Calculated properties

LiFeMoO4Cl in P2_1/m, monoclinic
functional: HSE06 hybrid DFT
Young's modulus calculated with HSE06: 63 GPa
shear modulus calculated with the HSE06 hybrid functional: 24 GPa
bulk modulus: 56 GPa